Crystal; Symmetry; Case; Theory; Volume [Å³/atom]
TlSrO6I; P312; under uniaxial strain of -3% in the [1-100] direction; DFT-PBEsol; 15